* Ir-Rh-Al compound IrRhAl2 in P4/mmm: optB88-vdW (remark: doubtful: it includes the strain energy of another functional's geometry) E_form -0.97 eV/atom
* TaNb3CN3 in Pmm2: DFT (LDA) (remark: doubtful: it includes the strain energy of another functional's geometry) E_form -1.43 eV/atom